Calculated properties

The (11-20) surface of Pb2SnSeTe2 [P3m1] (4.4 Å film) was studied in HISS+SOC, where its theoretical band gap equals 1.46 eV.
SrIn2Ge2O8 [P-3] was studied in RS-DDH, where its theoretical band gap equals 5.23 eV.
the (001) BaHfSe₃ surface [Cmcm, #63] (d_slab = 10.4 Å) was studied in HLE16, where its theoretical band gap equals 1.43 eV.
YSi2 [Fddd] was studied in hybrid DFT (HSE06), where its theoretical band gap equals 0.00 eV. Experimentally, YSi2 (phase not stated) has a band gap of 0 eV (metallic, no gap).